DFT-PBEsol predicts that Hf2VTiN4 (Cmmm) (on the lattice of Hf2ZrTiN4) has an average nearest-neighbor distance of 2.219 Å and an avg. NN distance at the V site (6 neighbors) of 2.237 Å.
DFT-PBEsol gives InGa4As5 (I-4m2) (-3% biaxial strain in the (110) plane, other dimensions held) an average nearest-neighbor distance of 2.425 Å, a min. In–1NN distance of 2.550 Å and a maximum distance from In to its first-shell neighbors of 2.550 Å.
DFT-r2SCAN predicts that Ta₂Nb₃V₂C₇ (R3m) (ε = -3% along [0001], all other strain components zero) has an average nearest-neighbor distance of 2.158 Å, a min. Nb–1NN distance of 2.179 Å and a maximum distance from Nb to its first-shell neighbors of 2.230 Å.
DFT (LDA) gives protoenstatite (MgSiO₃) (+2.4% (001) biaxial strain, out-of-plane dimension fixed) an average nearest-neighbor distance of 1.705 Å, a min. Si–1NN distance of 1.605 Å and a maximum distance from Si to its first-shell neighbors of 1.670 Å.
Measurements on Ni (Fm-3m) find a = 3.524 Å (fcc). DFT-PBE gives fcc Ni an average nearest-neighbor distance of 2.487 Å, a lattice parameter a of 3.518 Å and an avg. NN distance at the Ni site (12 neighbors) of 2.487 Å.
DFT-PBEsol predicts that NbZrF₆ (I4/mmm) (in the unit cell of ZrVF₆) has an average nearest-neighbor distance of 2.018 Å and an avg. NN distance at the Nb site (6 neighbors) of 2.017 Å.
DFT-PBE predicts that Sr3Zr2NbO9 (P-3m1) (+2.25% uniaxial strain along [11-20], other dimensions held) (remark: doubtful: the cell may not be fully relaxed) has an average nearest-neighbor distance of 2.222 Å, a min. Sr–1NN distance of 2.890 Å and a maximum distance from Sr to its first-shell neighbors of 2.993 Å.
DFT-PBEsol predicts that a nanosheet of ZrSSe (biaxially strained in plane by +2%) has an average nearest-neighbor distance of 2.602 Å, a thickness between the outermost atoms of 2.955 Å, a min. Se–1NN distance of 2.696 Å and a maximum distance from Se to its first-shell neighbors of 2.696 Å.
DFT-PBEsol predicts that 4H-SiC (P6₃mc) (ε = +2.4% along [11̄00], all other strain components zero) has an average nearest-neighbor distance of 1.896 Å, a min. Si–1NN distance of 1.895 Å and a maximum distance from Si to its first-shell neighbors of 1.914 Å.
DFT-PBEsol predicts that GaBP₂ (P4̄m2) (in the unit cell of InBP₂) has an average nearest-neighbor distance of 2.192 Å and an avg. NN distance at the Ga site (4 neighbors) of 2.399 Å.
DFT-PBE predicts that CaNaAsO₄ (Pnma) (in the unit cell of NaMnAsO₄) has an average nearest-neighbor distance of 1.861 Å and an avg. NN distance at the Ca site (6 neighbors) of 2.305 Å.
DFT-PBEsol gives GaScO3 (Cm) (+5.4% shear strain between [001] and [010]) an average nearest-neighbor distance of 1.933 Å, a min. O–1NN distance of 1.858 Å and a maximum distance from O to its first-shell neighbors of 2.164 Å.
DFT-PBEsol predicts that Hg₂CdTe₃ (C2) (ε = +1.5% along [100], all other strain components zero) has an average nearest-neighbor distance of 2.750 Å, a min. Cd–1NN distance of 2.810 Å and a maximum distance from Cd to its first-shell neighbors of 2.923 Å.
DFT (LDA) gives a sheet of TiSnSe4 an average nearest-neighbor distance of 2.564 Å, a thickness between the outermost atoms of 3.138 Å, a lattice parameter a of 3.556 Å, a unit cell dimension b of 6.468 Å and an avg. NN distance at the Ti site (6 neighbors) of 2.542 Å.
DFT-PBEsol gives NbN (P6₃/mmc) (in the unit cell of HfN) an average nearest-neighbor distance of 2.248 Å and an avg. NN distance at the Nb site (6 neighbors) of 2.248 Å.
DFT-r2SCAN predicts that Mg₂La (Fd3̄m) (in the unit cell of LaAl₂) has an average nearest-neighbor distance of 3.038 Å and an avg. NN distance at the Mg site (6 neighbors) of 2.873 Å.
DFT-PBEsol gives Ge₂SnSe₂Te (Imm2) (+1.5% [001]/[100] shear strain) an average nearest-neighbor distance of 2.753 Å, a min. Te–1NN distance of 2.786 Å and a maximum distance from Te to its first-shell neighbors of 3.281 Å.
DFT-PBE gives ferroelectric NbLiO₃ (ε = +2.4% along [112̄0], all other strain components zero) an average nearest-neighbor distance of 1.929 Å, a min. Nb–1NN distance of 1.876 Å and a maximum distance from Nb to its first-shell neighbors of 1.899 Å.
DFT-PBEsol gives HgZnSeTe (P2) (+3% biaxial strain in the (001) plane, other dimensions held) an average nearest-neighbor distance of 2.579 Å, a min. Zn–1NN distance of 2.433 Å and a maximum distance from Zn to its first-shell neighbors of 2.878 Å.
DFT (LDA) predicts that GaSc₂N₃ (I4/mmm) (in the unit cell of Sc₂InN₃) has an average nearest-neighbor distance of 2.212 Å and an avg. NN distance at the Ga site (6 neighbors) of 2.237 Å.
DFT-PBEsol gives a sheet of AlBAs2 (on the lattice of AlBP2) an average nearest-neighbor distance of 1.976 Å, a thickness between the outermost atoms of 0.000 Å and an average distance from the As site to its first coordination shell of 1.919 Å.
DFT-PBEsol gives PdNiAu2Sn4 (P-3m1) (+2.4% biaxial strain in the (0001) plane, other dimensions held) an average nearest-neighbor distance of 2.691 Å, a min. Sn–1NN distance of 2.685 Å and a maximum distance from Sn to its first-shell neighbors of 2.866 Å.
DFT-PBE predicts that NiMnCl₄ (Cmmm) (+2.25% [001]/[010] shear strain) has an average nearest-neighbor distance of 2.426 Å, a min. Mn–1NN distance of 2.453 Å and a maximum distance from Mn to its first-shell neighbors of 2.547 Å.
DFT-r2SCAN predicts that Co₄NbTi (R3̄m) (+1.5% [11̄00]/[0001] shear strain) has an average nearest-neighbor distance of 2.434 Å, a min. Nb–1NN distance of 2.685 Å and a maximum distance from Nb to its first-shell neighbors of 2.954 Å.